Calculated properties

Nb1 Pt1 in R-3m, #166; r²SCAN (remark: doubtful); mean Fermi velocity: 5.975 10⁵ m/s
Ni1 Pd1 Sn1 in P4/nmm, #129; MACE-MPA-0 (machine-learned potential) (remark: without LO-TO splitting); highest zone-center phonon frequency: 229 cm-1
Cd8 Pb1 in I4/mmm, #139; PBEsol (remark: doubtful); density of states within about 0.2 eV of the Fermi level: 0.299 states/eV per atom
Ba1 O3 Zn2 in Immm, #71; r²SCAN; mean electron effective mass: 0.32 m_e
Ca1 O6 Pt2 Sr1 in C2/m, #12; SevenNet-0 (machine-learned potential); formation energy: -1.57 eV/atom
Ba3ScRu2O9 in P-3m1; PBEsol; net magnetic moment: 0.00 μB/atom
Cr5 Ge3 in I4/mcm, #140; WC; density of states within about 0.4 eV of the Fermi level: 1.080 states/eV per atom
Al2 In1 Pt1 Si2 Sr3 in Amm2, #38; PBEsol; theoretical band gap: 0.00 eV
C3 Pb5 Si4 in Pm, #6; mTASK; density of states within about 0.4 eV of the Fermi level: 0.212 states/eV per atom
white tin (Sn), +4.5% shear strain between [110] and [001]; PET-OMAD-S (machine-learned potential); energy relative to the unstrained cell: 2.736 meV/atom; shear stress: 0.738 GPa
SbS in P-3m1, on the lattice of BiS; MS2; density of states within about 0.4 eV of the Fermi level: 0.124 states/eV per atom
Cr1 Fe5 Pt1 in R3m, #160, on the lattice of CrFe5Ni; PBEsol; density of states within about 0.2 eV of the Fermi level: 1.314 states/eV per atom; spin polarisation near the Fermi level: 8.44 %; largest spin moment on one atom: 1.035 μB
Al2 Hf2 Ni3 Rh1 in P3m1, #156; MACE-MPA-0 (machine-learned potential); lowest optical phonon at the zone centre (negative if imaginary): 80.54 cm⁻¹
Ta5 W3 in P4/mmm, #123; SCAN; theoretical band gap: 0.00 eV
Gd2 Mn2 O7 in C2/m, #12, -3.6% uniaxial strain along [100], other dimensions held; HSE06; theoretical band gap: 0.00 eV
Ag1 Al3 Co1 Ni1 in I4/mmm, #139, I4/mmm order with 100% unlike pairs; SCAN (remark: doubtful: it includes the strain energy of another functional's geometry); formation energy: -0.50 eV/atom